First-principles data

When intact adsorbed HfF4 on β-Si3N4 (0001) with surface densities of 6.0 nm⁻² for NH2 and 6.0 nm⁻² for NH (coverage 0.67 per nm²) is calculated with r2SCAN on r2SCAN+rVV10 geometries, the shift of the vacuum level by the adsorbate (relative to the adsorbate-free surface) is 1.08 eV.

When reacted SiCl4 (split into Cl3Si (on O and Zr) and Cl (on Zr)) on bare monoclinic ZrO2(-111) (coverage 0.75 per nm²) is calculated with r2SCAN on r2SCAN+rVV10 geometries (remark: other products may be lower), the shift of the vacuum level by the adsorbate (relative to the adsorbate-free surface) is 0.11 eV.